DFT results

compound & symmetry & case & method & γ_surf [J/m²] \\
\hline
orthorhombic InBe₂SbN₄ & Pmn2₁ & (010) surface & r²SCAN & 1.1 \\
monoclinic Sc₅SiSe₅ & Cm & (101̄) surface & r²SCAN & 0.6 \\
hexagonal Co₃VNb₂ & P6₃/mmc & (112̄3) surface & r²SCAN & 2.9 \\
monoclinic Cu₃RbSe₂ & C2/m & (401̄) surface & r²SCAN & 0.3 \\